tetragonal Ta3W2Fe (space group P4/mmm, #123), neutral vacancy on the iron sublattice, 24-site supercell
functional: r2SCAN
density of electronic states g(E) within roughly 0.4 eV on either side of the Fermi level: 0.695 states/eV per atom
spin polarization near the Fermi level: 7.56 %
cell spin magnetic moment: 1.65 μ_B
maximum local spin moment: 1.803 μ_B

cubic PtGaGe (space group F-43m, #216), neutral germanium-on-gallium antisite defect, 24-site supercell
functional: LDA
density of electronic states g(E) within roughly 0.4 eV on either side of the Fermi level: 0.299 states/eV per atom